Simulation summary

## SrBi<sub>2</sub>HfS<sub>4</sub>O<sub>2</sub> (P1)
SCAN results
remark: doubtful: it includes the strain energy of another functional's geometry
energy of mixing from SrBi2HfO6 and SrBi2HfS6 in the R3 structure: -19.00 meV/atom